First-principles data

HfO2 in Pca21, Sr on Hf's site next to Ti on Hf's site
functional: DFT-HSE06
remark: the host may rearrange around Sr_Hf–Ti_Hf(+1)
defect magnetic moment μ in the q = +1 state: 1 Bohr magnetons